Calculated properties

Task: estimate the HSE06 result for YScGa [P4/nmm].
Answer: bulk modulus B 66 GPa

Q: What does PBEsol give for Y2PtAg [Fm-3m]?
A: The bulk modulus B is 99 GPa.

Task: estimate the MACE-MPA-0 (machine-learned potential) result for Hf3NbRu2 [I-4m2].
Answer: bulk modulus B 164 GPa

Q: What does PBEsol give for NbRuAl [Cmcm]?
A: The bulk modulus B is 205 GPa.

Task: estimate the PET-OMAD-S (machine-learned potential) result for TiNbC [R3m].
Answer: bulk modulus B 165 GPa

Task: estimate the GFN1-xTB (tight binding) result for Ga2AlP2As [I-4m2].
Answer: bulk modulus B 65 GPa

Task: estimate the PBEsol result for Lu2Se3 [C2/m].
Answer: bulk modulus B 47 GPa

Q: What does PBEsol give for Cd4ZnSTe4 [R3m]?
A: The bulk modulus B is 45 GPa.

Q: What does PBEsol give for CdHgZn2S4 [Cm]?
A: The bulk modulus B is 68 GPa.

Task: estimate the r²SCAN result for TaRhCo4 [F-43m] (remark: doubtful).
Answer: bulk modulus B 233 GPa

Q: What does rVV10 give for ZnCdAl2Cl8 [P1]?
A: The bulk modulus B is 12 GPa.

Q: What does PET-OMAD-S (machine-learned potential) give for MgHfIrTl [F-43m]?
A: The bulk modulus B is 138 GPa.